According to PBEsol at r2SCAN's lattice, a substitutional Be impurity at the In site next to a P-on-In antisite defect in indium phosphide (InP) (Cs geometry, charge q = -1) (remark: further local modes may be missing; the cell may be too small) has a Be–P separation averaged over 4 neighbours of the defect's beryllium atom (64-site supercell, single-k-point sampling) of 2.237 angstrom and an average P–P bond length over 3 bonds to the defect P in a 64-site supercell with one k-point of 2.366 angstrom.